Crystal & Case & Functional & Shortest S–W distance between the molecule and the surface (S in the molecule, W in the surface) [Å] & net Bader charge of the adsorbed molecule [e] \\
\hline
W(110), with half a layer of O in threefold hollows (2×1) & butanethiol adsorbed, 1.13 nm² cell & r2SCAN+rVV10 & 2.59 & 0.12 \\